{"compound": "Hf4TiC5", "space_group": "I4/m", "system": "(310) surface plane", "method": "r²SCAN", "work function φ [eV]": 4.21}
{"compound": "Zr3Ru", "space_group": "I-42m", "system": "(110) surface plane", "method": "r²SCAN", "work function φ [eV]": 3.59}
{"compound": "ScTaB4", "space_group": "Immm", "system": "(102) surface", "method": "r²SCAN", "work function φ [eV]": 4.14}
{"compound": "Rh2Pt7", "space_group": "C2/m", "system": "(310) surface", "method": "r2SCAN+rVV10", "work function φ [eV]": 5.64}
{"compound": "KBa2Nb3O9", "space_group": "P-3m1", "system": "(10-10) surface plane", "method": "r²SCAN", "work function φ [eV]": 2.62}
{"compound": "CdWN2", "space_group": "P63/mmc", "system": "(11-28) surface plane", "method": "r²SCAN", "work function φ [eV]": 4.47}
{"compound": "Li3Pd4Sb", "space_group": "I4/mmm", "system": "(100) surface plane", "method": "r²SCAN", "work function φ [eV]": 4.01}
{"compound": "NbAl2", "space_group": "Pnma", "system": "(013) surface plane", "method": "r²SCAN", "work function φ [eV]": 4.51}
{"compound": "Y2NiP2", "space_group": "P63/mmc", "system": "(11-28) surface plane, spin-paired calculation", "method": "r²SCAN", "work function φ [eV]": 3.51}
{"compound": "Ti8ON3", "space_group": "P2/m", "system": "(120) surface plane", "method": "r²SCAN", "work function φ [eV]": 3.07}
{"compound": "GdRu3B2", "space_group": "P6/mmm", "system": "(11-21) surface", "method": "r²SCAN", "work function φ [eV]": 3.98}
{"compound": "hcp hafnium", "space_group": "P63/mmc", "system": "(11-20) surface plane", "method": "r²SCAN", "work function φ [eV]": 3.11, "experimental value": "Hf (hcp, P63/mmc): work function 3.9 eV (photoemission)"}
{"compound": "AcIr2In2", "space_group": "P4/nmm", "system": "(110) surface", "method": "r2SCAN+rVV10", "work function φ [eV]": 3.57}
{"compound": "TiV2Cr", "space_group": "Immm", "system": "(110) surface plane", "method": "r²SCAN", "work function φ [eV]": 4.02}
{"compound": "Li4Ba3Bi4", "space_group": "Immm", "system": "(121) surface plane", "method": "r2SCAN+rVV10", "work function φ [eV]": 3.57}
{"compound": "Sc4O5", "space_group": "I4/m", "system": "(101) surface", "method": "r²SCAN", "work function φ [eV]": 2.93}